DFT results

crystal  case  method  remark  result
otherwise clean Si(001)-2×1, strained by +3.0% in its plane  reaction H* + H* → H2(g) (recombinative desorption) at the two atoms of one dimer (Si-H and Si-H), 2.51 nm² cell  r²SCAN+rVV10  -  d(H–H) at the TS (bond formed) 0.96 Å; transition-state interatomic distance of the Si–H bond broken in the reaction, smaller of two values 1.68 Å; R(Si-H) in the transition-state geometry, longer of the two bonds broken 2.07 Å; ν_i(TS), lower bound 782 cm⁻¹
a Si dangling bond (backed by two N and one O) near the interface of Si4O5N2 on Si(001)  1.9 Å into the amorphous Si4O5N2 from interface 1, total charge 0, reaction: Si-H + H′2 → Si-H′ + HH′  HSE06 + transition-state theory with a kT/h prefactor  one path at one site in one model; not checked against measurements  lg(k_f/s⁻¹), ZPE-corrected, at 125 °C -22.8; lg(k_f/s⁻¹), ZPE-corrected, at 400 °C -8.0; base-10 logarithm of the reverse rate constant (s⁻¹) including zero-point energy at 125 °C -23.4; base-10 logarithm of the reverse rate constant (s⁻¹) including zero-point energy at 400 °C -8.3
gas-phase ion-pair formation e⁻ + SH(NEt2) → SH⁻ + NEt2⁺ (rearranged) + e⁻  -  CCSD(T)//ωB97X-D3(BJ)  not checked against measurements  minimum energy thermochemically required for the reaction at 0 K 5.37 eV
initially bare amorphous Al2O3, after replacing 7.2 O per nm² by 2 Cl each  1.11 nm² cell  r²SCAN+rVV10  a rebuilt layer, which a real surface needn't reach; one patch of a glass that a learned potential made  mean net atomic charge (Bader) before modification, surface Al that gains 2 added Cl neighbours 2.57 e; mean Bader charge of surface Al bonded to 2 added Cl, after modification 2.54 e; avg. Al-O back bond length, surface before modification, intact bonds, surface Al with 2 added Cl 1.809 Å; mean bond distance from surface Al carrying 2 added Cl to its back-bonded O neighbors, intact bonds, after modification 1.801 Å